Simulation summary

Task: estimate the r2SCAN+rVV10 result for the reaction MoO2(acac)2 → C10H13MoO6* + H* (by C-H scission; MoO2(acac)2 = bis(acetylacetonato)dioxomolybdenum) on bare W(110) (1.48 nm² cell) (remark: other bonds change too).
Answer: Bader partial charge on the reacting C atom in the transition-state structure -0.15 e and Bader partial charge on the reacting H atom in the transition-state structure -0.12 e

Task: estimate the r2SCAN+rVV10 result for the reaction Ru(dmbd)(CO)3 → Ru(dmbd)(CO)2* + CO* (Ru(dmbd)(CO)3 = tricarbonyl(2,3-dimethylbutadiene)ruthenium) at a full inhibitor layer of 3-hexyne (bound by hexyne → C6H9* + ½ H2; 3.2 per nm²) on clean Ru(0001) surface (1.57 nm² supercell).
Answer: Bader partial charge on the reacting C atom in the transition-state structure 1.07 e

Task: estimate the r2SCAN+rVV10 result for the reaction C-H* + RuO4 → C-(RuO4·H)* at a full inhibitor layer of methanesulfonic acid (bound by MeSO3H + OH* → CH3SO3* + H2O; 0.7 per nm²) on methyl-terminated amorphous SiO2 with residual OH (2.8 Si-CH3 and 1.4 OH per nm²), a model of SiOCH (1.45 nm² supercell) (remark: one patch of a glass that a learned potential made; the slab may have a lower form).
Answer: Bader partial charge on the reacting C atom in the transition-state structure -0.83 e and Bader partial charge on the reacting H atom in the transition-state structure 0.44 e

Q: What does r2SCAN+rVV10 give for the reaction HfCp(NMe2)3 → C11H22HfN3* + H* (by C-H scission; HfCp(NMe2)3 = (cyclopentadienyl)tris(dimethylamido)hafnium) at a full inhibitor layer of pyridine (bound by pyridine → C5H4N* + ½ H2; 4.7 per nm²), less one molecule per cell, on bare Cu(111) (1.48 nm² cell)?
A: The Bader partial charge on the reacting C atom in the transition-state structure is 0.48 e and the Bader partial charge on the reacting H atom in the transition-state structure is -0.25 e.

Task: estimate the r2SCAN+rVV10 result for the reaction EtSH → SH* + C2H5* (EtSH = ethanethiol) on clean TiN (100) facet (1.16 nm² supercell).
Answer: Bader partial charge on the reacting C atom in the transition-state structure -0.02 e and Bader partial charge on the reacting S atom in the transition-state structure -0.39 e

Q: What does r2SCAN+rVV10 give for the reaction HfCp(OMe)3 → C8H13HfO3* + H* (by C-H scission; HfCp(OMe)3 = (cyclopentadienyl)trimethoxohafnium) on clean Mo(110) surface (1.12 nm² supercell)?
A: The Bader partial charge on the reacting C atom in the transition-state structure is -0.47 e and the Bader partial charge on the reacting H atom in the transition-state structure is -0.13 e.

Q: What does r2SCAN+rVV10 give for the reaction H(g) + F* → HF(g) (abstraction by a radical) at a surface C atom on otherwise H-terminated 4H-SiC(000-1) (H* on a neighboring C, 0.98 nm² periodic cell) (remark: charges from the smooth valence density)?
A: The QTAIM charge on the reacting C atom at the transition state is -1.76 e, the QTAIM charge on the reacting F atom at the transition state is -0.59 e and the QTAIM charge on the reacting H atom at the transition state is 0.12 e.

Task: estimate the r2SCAN+rVV10 result for the reaction Hf(NMe2)4 → C8H23HfN4* + H* (by C-H scission; Hf(NMe2)4 = tetrakis(dimethylamido)hafnium) at a full inhibitor layer of (dimethylamino)trimethylsilane (bound by SiMe3(NMe2) → SiC5H14N* + ½ H2; 1.8 per nm²), less one molecule per cell, on clean Pt(111) surface (1.67 nm² supercell).
Answer: Bader partial charge on the reacting C atom in the transition-state structure 0.60 e and Bader partial charge on the reacting H atom in the transition-state structure 0.00 e